[HSE06] Sn12Ge4O31S in Fmm2, #42: enthalpy of formation = -1.57 eV/atom
[r2SCAN] Hf2TeO7 in P21/c, #14: enthalpy of formation = -2.60 eV/atom
[r²SCAN+rVV10] PdHf2Te2 in I4/mmm: enthalpy of formation = -0.67 eV/atom
[r2SCAN] TbIrSi in Pnma, #62: enthalpy of formation = -1.14 eV/atom
[r2SCAN] Na2Au3Si4O8 in P6/mmm, #191: enthalpy of formation = -2.16 eV/atom
[r2SCAN] Cd2InSbO6 in R3, #146: enthalpy of formation = -1.57 eV/atom
[r2SCAN] Ta3CrC4 in R-3m, #166: enthalpy of formation = -0.49 eV/atom
[r2SCAN] Mg12C15H16I8Br16 in P1: enthalpy of formation = -0.88 eV/atom
[HSE06+D3] BaO in Cmcm, #63: enthalpy of formation = -2.62 eV/atom [measured: BaO (cubic, Fm-3m): formation enthalpy = -2.84 eV/atom (298 K)]
[HSEsol] LiLaCdTeO6 in Pc, #7: enthalpy of formation = -2.01 eV/atom
[r2SCAN] CaTi6O12 in C2/m: enthalpy of formation = -3.29 eV/atom
[r²SCAN+rVV10] Ac4SbSi2O8Br in P21/m, #11: enthalpy of formation = -3.27 eV/atom